Calculated properties

DFT (LDA) predicts that RbKO$_{6}$ [C2/m, monoclinic] has an electronic density of states near the Fermi level (within about 0.2 eV) of 1.532 states/eV per atom. DFT (LDA) predicts that TaZrCN [P63mc] has an electronic density of states near the Fermi level (within about 0.2 eV) of 0.254 states/eV per atom.